First-principles data

- Hf₄C₂PS [P-6m2]: DFT (r2SCAN) calculated band gap 0.0 eV
- NiMgAg₂F₆ [Fm-3m]: hybrid DFT (HSE06) calculated band gap 3.7 eV